Simulation summary

crystal & space group & theory & result \\
\hline
BaAgIn$_4$ & Cmcm & DFT (r2SCAN) & product of resistivity and electron mean free path along the least favourable axis 26.2 ×10⁻¹⁶ Ω m² \\
PdSnP & P2$_1$/c & DFT (r2SCAN) & product of resistivity and electron mean free path along the least favourable axis 113 ×10⁻¹⁶ Ω m² \\
Sc$_8$PSe$_4$S$_3$ & R$\bar{3}$m & DFT (r2SCAN) & product of resistivity and electron mean free path along the least favourable axis 29.7 ×10⁻¹⁶ Ω m² \\
Y$_8$GeP$_3$Te$_4$ & R$\bar{3}$m & r2SCAN+rVV10 & product of resistivity and electron mean free path along the least favourable axis 45.9 ×10⁻¹⁶ Ω m² \\
La$_6$Si$_2$AsTe$_3$ & C2/m & r2SCAN+rVV10 & product of resistivity and electron mean free path along the least favourable axis 51.4 ×10⁻¹⁶ Ω m² \\
Hf$_5$Zr$_3$N$_2$ & Ibam & DFT (r2SCAN) & product of resistivity and electron mean free path along the least favourable axis 22.7 ×10⁻¹⁶ Ω m²; current spin polarisation P 5 % \\
La$_3$InGe$_2$ & Immm & DFT (r2SCAN) & product of resistivity and electron mean free path along the least favourable axis 53.2 ×10⁻¹⁶ Ω m²; current spin polarisation P 20 % \\
Rb7N12Se & R-3 & DFT (r2SCAN) & product of resistivity and electron mean free path along the least favourable axis 107 ×10⁻¹⁶ Ω m²; current spin polarisation P 100 % \\